{"compound": "Si₃CSn₂(010) surface", "space_group": "Cm, No. 8", "system": "7.7 Å slab", "method": "HSE06", "DOS within ~0.2 eV of EF [states/eV per atom]": 0.410}
{"compound": "In₈N₃Sb₅", "space_group": "Cm, No. 8", "method": "HSE06", "DOS within ~0.4 eV of EF [states/eV per atom]": 0.159}